At the PBEsol ΔSCF on r2SCAN+rVV10 geometries level, a surface Ti atom (bonded to 8 Si, and to Cl and Sn of the adsorbate; level with the adsorbate-free surface's top heavy atom; one of 2 alike) beside reacted SnCl4 (split into Cl2Sn (on Si and Ti) and 2 × Cl (on Ti)) on bare C54-TiSi2(001) (coverage 0.64 per nm²) (remark: its lab check passed, but had no case like this; the thin slab distorts; the surface is metastable, as it has a lower form; other products may be lower) shows a core-level Ti 2p3/2 binding-energy shift (relative to the substrate's own line) of 0.73 eV.

At the r2SCAN ΔSCF on r2SCAN+rVV10 geometries level, a surface Ti atom (bonded to 5 O, and to O of the adsorbate; 1.6 Å below the adsorbate-free surface's top heavy atom) beside the adsorbed product of the step O-Ti(NMe2)3* + O3 → O-Ti(NMe2)2(NMeCH2-OOOH)* (earlier: Ti(NMe2)4 binds at O-H and loses NMe2 as HNMe2) on hydroxylated anatase TiO2(001) surface (4.7 terminal OH/nm²) (adsorption density 0.78 nm⁻²) (remark: its lab check passed, but had no case like this; the real surface's full reconstruction is left out; the product may have lower forms; less sure, as electrons probably drifted into a level that the hole pulls down; less sure for a transition metal in a compound) shows a core-level Ti 2p3/2 binding-energy shift (relative to the substrate's own line) of -0.15 eV and a final-state (screening) part of the Ti 2p3/2 shift (relative to the substrate's own line) of 0.00 eV.

At the PBEsol ΔSCF on r2SCAN+rVV10 geometries level, a surface Ti atom (bonded to 5 N, and to C of the adsorbate; 0.1 Å below the adsorbate-free surface's top heavy atom; one of 4 alike) beside intact adsorbed CoCp(CO)2 on clean TiN(100) surface (adsorption density 0.86 nm⁻²) (remark: its lab check passed, but had no case like this; partly dissociated, with a bond stretched by over 18%) shows a core-level Ti 2p3/2 binding-energy shift (relative to the substrate's own line) of 0.13 eV.